Computed values

| formula | method | absolute strain in the barrier layer [%] |
|---|---|---|
| ZnCdSe2-on-GaInAs2 stack (GaInAs2 strain +0.25%, cation-first sequence) | DFT-PBEsol | 0.524 |